crystal; symmetry; system; functional; remark; result
Sc₂InGaO₆; R3, #146; uniaxial strain ε = +3% along [11̄00]; r²SCAN+D3(BJ); -; conduction-band effective mass 0.44 m_e
Sc2InAl2N5; R-3m; -; GGA-PBE; doubtful: it includes the strain energy of another functional's geometry; formation enthalpy -1.11 eV per atom